Relaxed structures from a DFT study of the fcc Rh(111) / about 10 Å of melt-quenched Ti2ON / fcc Rh(111) junction

They can include metastable forms and reference structures, such as a clean host or a free molecule. Learned potentials proposed many of the starting structures, and made any amorphous part.

One of the parted halves (N17O17Rh72Ti34), relaxed in r2SCAN with the first 24 atoms held:
140
Lattice="9.31 0 0 -4.655 8.0627 0 0 0 44" pbc="T T F"
Rh 3.485 0.258 34.645
Rh 8.14 0.258 34.645
Rh 1.158 1.601 34.645
Rh 5.813 1.601 34.645
Rh -1.17 2.945 34.645
Rh 3.485 2.945 34.645
Rh 1.158 4.289 34.645
Rh 5.813 4.289 34.645
Rh -1.17 5.633 34.645
Rh 3.485 5.633 34.645
Rh -3.497 6.977 34.645
Rh 1.158 6.977 34.645
Rh 1.934 0.258 36.84
Rh 6.589 0.258 36.84
Rh -0.394 1.601 36.84
Rh 4.261 1.601 36.84
Rh 1.934 2.945 36.84
Rh 6.589 2.945 36.84
Rh -0.394 4.289 36.84
Rh 4.261 4.289 36.84
Rh -2.721 5.633 36.84
Rh 1.934 5.633 36.84
Rh -0.394 6.977 36.84
Rh 4.261 6.977 36.84
Rh 6.209 5.325 15.107
Rh 8.548 1.214 15.23
Rh 3.84 6.529 15.23
Rh -3.07 7.974 15.158
Rh -0.748 6.59 15.442
Rh 3.89 1.287 15.457
Rh 6.209 2.598 15.546
Rh -0.761 3.941 15.457
Rh 3.908 3.87 15.467
Rh 1.547 5.257 15.639
Rh 1.598 7.981 15.672
Rh 1.46 2.45 16.052
Ti 4.665 7.613 17.076
Ti -1.288 2.438 17.217
Ti 2.876 0.007 17.273
Ti 6.317 4.875 17.282
Ti 3.214 4.844 17.429
N -0.422 6.65 17.387
Ti 4.861 2.249 17.592
Ti 0.419 4.71 17.729
Ti 1.437 7.39 17.825
N -3.071 6.838 18.25
O -0.445 1.098 18.314
O 3.336 6.663 18.409
N 4.842 4.138 18.52
Ti 1.387 2.055 18.579
O -1.478 4.269 18.611
O 3.274 1.497 18.661
O 5.916 1.021 18.783
N 2.009 3.861 18.76
O 0.688 6.017 19.264
Ti -1.374 6.238 19.372
Ti 4.921 5.926 19.456
Ti 3.618 3.373 19.919
Ti 8.27 0.909 20.137
N 0.869 1.275 20.48
Ti -1.831 3.495 20.478
Ti 5.214 1.083 20.813
N -2.789 5.832 20.769
O 2.222 7.816 20.91
N 5.611 3.074 21.015
O 3.478 5.018 21.007
Ti 1.042 6.069 21.113
O 3.352 1.857 21.322
N -0.56 7.268 21.257
N -0.161 4.383 21.432
Ti 2.298 0.153 21.517
Ti 0.463 2.548 21.919
N 7.966 1.955 22.03
Ti 5.287 4.854 21.955
Ti -1.444 5.562 22.319
O 5.526 1.027 22.871
N 4.404 6.648 22.891
Ti 2.812 7.942 22.881
Ti 6.41 2.7 23.049
O 1.333 1.05 23.09
N 1.573 6.37 23.084
O 1.781 3.55 23.155
Ti 3.08 5.144 23.153
Ti 3.117 2.13 23.288
O 4.361 3.58 23.357
Ti -0.026 7.449 23.388
O 6.589 4.643 23.466
Ti -4.053 7.674 24.213
N -0.8 5.91 24.416
Ti 0.814 4.858 24.514
N 8.126 0.193 24.76
O 3.119 1.772 25.119
N 6.558 2.623 25.076
O 2.722 5.285 25.157
O 5.06 0.033 25.282
N -0.038 3.34 25.318
Ti -1.926 4.485 25.415
N -3.267 6.501 25.635
Ti 8.153 1.812 25.903
Ti 4.982 1.938 26.011
Ti -1.322 7.165 26.024
Ti 2.085 7.199 25.954
Ti 4.496 5.28 26.118
Ti 1.761 2.711 26.224
Rh -3.465 6.957 27.782
Rh 5.831 4.264 27.928
Rh -1.165 5.589 27.89
Rh 8.102 0.252 28.04
Rh 1.082 1.505 27.974
Rh 3.52 2.989 28.031
Rh 3.478 0.295 28.134
Rh 5.848 1.573 28.061
Rh -1.195 2.986 28.11
Rh 1.136 4.334 28.097
Rh 3.47 5.694 28.129
Rh 1.137 6.94 28.067
Rh 1.929 2.935 30.248
Rh -2.713 5.625 30.183
Rh 1.929 0.246 30.262
Rh 6.594 0.23 30.305
Rh -0.399 1.612 30.287
Rh 4.271 1.614 30.309
Rh 6.587 2.942 30.296
Rh -0.38 4.293 30.313
Rh 4.269 4.29 30.291
Rh 1.931 5.619 30.335
Rh -0.416 6.976 30.31
Rh 4.29 6.987 30.264
Rh 0.38 0.252 32.467
Rh 5.035 0.257 32.483
Rh 2.703 1.603 32.47
Rh 7.363 1.597 32.488
Rh 0.382 2.941 32.488
Rh 5.044 2.952 32.48
Rh -1.951 4.297 32.472
Rh 2.707 4.282 32.482
Rh 0.37 5.637 32.497
Rh 5.045 5.637 32.468
Rh -1.955 6.973 32.477
Rh 2.716 6.971 32.487

One of the parted halves (Rh48), relaxed in r2SCAN with the first 24 atoms held:
48
Lattice="9.31 0 0 -4.655 8.0627 0 0 0 44" pbc="T T F"
Rh 3.103 0 6.5
Rh 7.758 0 6.5
Rh 0.776 1.344 6.5
Rh 5.431 1.344 6.5
Rh -1.552 2.688 6.5
Rh 3.103 2.688 6.5
Rh 0.776 4.031 6.5
Rh 5.431 4.031 6.5
Rh -1.552 5.375 6.5
Rh 3.103 5.375 6.5
Rh -3.879 6.719 6.5
Rh 0.776 6.719 6.5
Rh 1.552 0 8.694
Rh 6.207 0 8.694
Rh -0.776 1.344 8.694
Rh 3.879 1.344 8.694
Rh 1.552 2.688 8.694
Rh 6.207 2.688 8.694
Rh -0.776 4.031 8.694
Rh 3.879 4.031 8.694
Rh -3.103 5.375 8.694
Rh 1.552 5.375 8.694
Rh -0.776 6.719 8.694
Rh 3.879 6.719 8.694
Rh 0 0 10.844
Rh 4.655 0 10.844
Rh 2.328 1.344 10.843
Rh 6.983 1.344 10.844
Rh 0 2.687 10.844
Rh 4.655 2.688 10.844
Rh -2.327 4.031 10.844
Rh 2.328 4.031 10.844
Rh 0 5.375 10.843
Rh 4.655 5.375 10.844
Rh -2.327 6.719 10.844
Rh 2.328 6.719 10.843
Rh 3.102 -0.001 13.006
Rh 7.757 0 13.006
Rh 0.774 1.343 13.006
Rh 5.429 1.344 13.006
Rh 3.102 2.688 13.006
Rh 7.757 2.688 13.006
Rh 0.775 4.031 13.006
Rh 5.429 4.031 13.006
Rh -1.553 5.375 13.006
Rh 3.102 5.375 13.006
Rh 0.775 6.719 13.005
Rh 5.43 6.719 13.006

One of the parted halves (Rh48, net moment 0.6 μB), relaxed in r2SCAN with the first 24 atoms held:
48
Lattice="9.31 0 0 -4.655 8.0627 0 0 0 44" pbc="T T F"
Rh 3.103 0 6.5
Rh 7.758 0 6.5
Rh 0.776 1.344 6.5
Rh 5.431 1.344 6.5
Rh -1.552 2.688 6.5
Rh 3.103 2.688 6.5
Rh 0.776 4.031 6.5
Rh 5.431 4.031 6.5
Rh -1.552 5.375 6.5
Rh 3.103 5.375 6.5
Rh -3.879 6.719 6.5
Rh 0.776 6.719 6.5
Rh 1.552 0 8.694
Rh 6.207 0 8.694
Rh -0.776 1.344 8.694
Rh 3.879 1.344 8.694
Rh 1.552 2.688 8.694
Rh 6.207 2.688 8.694
Rh -0.776 4.031 8.694
Rh 3.879 4.031 8.694
Rh -3.103 5.375 8.694
Rh 1.552 5.375 8.694
Rh -0.776 6.719 8.694
Rh 3.879 6.719 8.694
Rh 0 0 10.857
Rh 4.654 0 10.857
Rh 2.327 1.344 10.856
Rh 6.982 1.344 10.856
Rh -0.001 2.687 10.856
Rh 4.654 2.688 10.856
Rh -2.328 4.031 10.857
Rh 2.327 4.031 10.857
Rh 0 5.375 10.856
Rh 4.655 5.375 10.856
Rh -2.328 6.719 10.857
Rh 2.327 6.719 10.856
Rh 3.104 -0.001 13.021
Rh 7.759 0 13.021
Rh 0.776 1.344 13.021
Rh 5.431 1.344 13.021
Rh -1.552 2.688 13.021
Rh 3.104 2.688 13.021
Rh 0.777 4.031 13.021
Rh 5.431 4.032 13.021
Rh -1.552 5.375 13.021
Rh 3.104 5.375 13.021
Rh -3.878 6.72 13.021
Rh 0.777 6.719 13.021

One of the parted halves (N17O17Rh72Ti34), relaxed in r2SCAN with the first 24 atoms held:
140
Lattice="9.31 0 0 -4.655 8.0627 0 0 0 44" pbc="T T F"
Rh 2.49 0.874 34.309
Rh 7.145 0.874 34.309
Rh 0.162 2.218 34.309
Rh 4.817 2.218 34.309
Rh 2.49 3.562 34.309
Rh 7.145 3.562 34.309
Rh 0.162 4.905 34.309
Rh 4.817 4.905 34.309
Rh -2.165 6.249 34.309
Rh 2.49 6.249 34.309
Rh 0.162 7.593 34.309
Rh 4.817 7.593 34.309
Rh 4.041 0.874 36.503
Rh 8.696 0.874 36.503
Rh 1.714 2.218 36.503
Rh 6.369 2.218 36.503
Rh -0.614 3.562 36.503
Rh 4.041 3.562 36.503
Rh 1.714 4.905 36.503
Rh 6.369 4.905 36.503
Rh -0.614 6.249 36.503
Rh 4.041 6.249 36.503
Rh -2.941 7.593 36.503
Rh 1.714 7.593 36.503
Rh 1.667 7.889 14.867
Rh 3.941 3.943 15.004
Rh 6.54 2.444 15.226
Rh -2.924 5.212 15.266
Rh 4.115 1.169 15.352
Rh 1.748 5.252 15.371
Rh 4.109 6.554 15.407
Rh -2.871 7.988 15.51
Rh -0.497 1.224 15.629
Rh -0.589 3.899 15.641
Rh -0.574 6.582 15.622
Rh 1.801 2.577 16.1
Ti 5.088 3.219 16.747
Ti 2.211 7.927 17.02
N 3.793 6.768 17.28
Ti -2.1 5.352 17.394
Ti 3.382 0.322 17.51
Ti 0.976 5.163 17.476
Ti 0.407 0.227 17.686
Ti -1.058 2.819 17.795
O -2.802 6.989 18.111
O 4.125 2.173 18.212
Ti 2.141 2.684 18.324
N 6.452 3.725 18.334
O 1.183 6.915 18.472
N 7.231 1.102 18.645
N -0.492 4.618 18.814
O 2.496 4.578 18.826
O 0.46 1.941 18.912
Ti 4.063 5.778 18.945
Ti 5.761 2.117 19.227
N 4.514 7.548 19.727
N -1.076 8.047 19.697
Ti -0.226 6.367 19.826
Ti 2.469 7.578 19.956
Ti -2.79 7.013 20.099
Ti -1.97 4.312 20.211
N 5.518 5.268 20.454
Ti -0.107 1.188 20.73
N 2.728 2.852 20.942
Ti 2.099 4.73 20.852
O 5.235 1.767 21.049
O 1.184 6.548 21.168
Ti 3.329 1.117 21.313
Ti 4.63 3.749 21.307
O -1.273 2.763 21.443
O -1.36 5.868 21.437
N 1.42 0.29 21.588
Ti 4.614 6.682 21.743
N 7.855 0.139 21.862
O 0.696 4.267 22.304
N 3.355 5.047 22.36
Ti 6.515 1.482 22.535
O 5.743 3.468 22.923
Ti 2.25 3.234 23.047
Ti -0.239 6.519 23.006
Ti 2.302 6.75 23.014
N 5.451 0.119 23.256
Ti -0.57 3.185 23.277
O 3.221 1.536 23.398
Ti 1.741 0.239 23.512
O 5.435 6.482 23.514
Ti 4.647 4.695 23.831
N 0.811 2.094 24.132
O 7.45 1.908 24.244
O -1.597 7.015 24.423
N 1.132 6.008 24.65
O -0.985 4.305 24.742
O 3.232 7.476 24.728
N 2.922 3.873 24.784
Ti 6.107 0.206 25.339
Ti 3.32 2.004 25.435
Ti -0.323 0.986 25.468
N 5.186 1.975 25.616
Ti 6.601 3.35 25.637
Ti 0.987 3.785 25.574
Ti -3.244 6.667 25.639
N 5.227 4.918 25.675
Ti 3.087 5.752 25.724
Ti -0.451 6.117 25.789
Rh 2.445 0.865 27.497
Rh 7.162 0.867 27.643
Rh 0.133 2.233 27.568
Rh 2.456 3.526 27.623
Rh 0.167 7.619 27.627
Rh 4.796 7.591 27.62
Rh 4.801 2.186 27.659
Rh 4.82 4.88 27.687
Rh 7.182 3.557 27.823
Rh 0.168 4.84 27.821
Rh -2.158 6.246 27.786
Rh 2.416 6.269 27.806
Rh 4.022 0.875 29.888
Rh 8.701 0.871 29.945
Rh 1.714 2.204 29.882
Rh 4.061 3.557 29.894
Rh 4.05 6.248 29.931
Rh -2.941 7.604 29.948
Rh 6.377 2.205 29.952
Rh -0.6 3.549 30.012
Rh 1.727 4.901 29.984
Rh 6.377 4.912 29.968
Rh -0.599 6.264 29.994
Rh 1.709 7.622 29.965
Rh 0.944 0.883 32.128
Rh 5.583 0.885 32.141
Rh 3.265 2.221 32.128
Rh 5.588 3.559 32.144
Rh 3.274 4.901 32.144
Rh 5.59 6.253 32.144
Rh -1.39 7.606 32.143
Rh 3.268 7.593 32.143
Rh 7.924 2.213 32.155
Rh 0.953 3.553 32.153
Rh -1.385 4.91 32.163
Rh 0.947 6.252 32.153
